Simulation summary

Crystal & Case & Functional & Remark & Result \\
\hline
a free-standing (101) film of 6 cation layers cut from tetragonal (P42/nmc) ZrO2 & indexed on a 3.6 × 3.6 × 5.2 Å cell, with 2 H2O taken up on each face, doped with 2 Y for Zr and 1 O vacancy per 45 Å² cell, dopants in the middle layers & one-shot HSE06 on r2SCAN+rVV10 orbitals and geometries & not checked against measurements & energy of solution of cubic bixbyite Y2O3 with formation of monoclinic ZrO2 -0.056 eV per Y \\
freestanding (101)-oriented tetragonal Hf0.5Zr0.5O2 (P42/nmc) thin film with a thickness of 6 cation layers & indexed on a 3.6 × 3.6 × 5.2 Å cell, Hf and Zr in alternate planes, bare, doped with 1 Y for Hf and 1 interstitial H per 45 Å² cell, dopants in the second cation layer & one-shot HSE06 on r2SCAN+rVV10 orbitals and geometries & not checked against measurements; the doped film is only metastable & Y solution energy with bixbyite Y2O3 and H2O as sources and monoclinic HfO2 as sink -0.217 eV per Y \\